Computed values

## Zr2TiSSe5 (space group #8)
BEEF-vdW results
calculated smallest direct gap: 0.289 eV

## SrOF (space group #12)
DD-RSH-CAM results
calculated smallest direct gap: 8.943 eV

## ordered Mg0.8Zn0.2Se (space group #160)
HISS results
calculated smallest direct gap: 3.460 eV
hole mass (harmonic mean over directions): 0.536 m_e
shear modulus (Hill average): 19.82 GPa
Young's modulus (Hill average): 52.93 GPa
elastic constant C11: 85.81 GPa
elastic constant C12: 39.61 GPa

## HHgCl3 (space group #2), under an applied pressure of 3 GPa
r2SCAN+D4 results
calculated smallest direct gap: 3.150 eV

## ordered AlP0.2As0.2Sb0.6 (space group #44)
hybrid DFT (HSE06) results
calculated smallest direct gap: 1.581 eV

## BaZnMgTe3 (space group #63)
DD-PBE0 results
calculated smallest direct gap: 0.997 eV

## YSeO3F (space group #11), uniaxially strained by +1.5% along [100]
evGW0@PBEsol results
calculated smallest direct gap: 6.844 eV

## LiTaIrGa (space group #216), in the LiTaIrAl lattice
DFT (r2SCAN) results
calculated smallest direct gap: 1.728 eV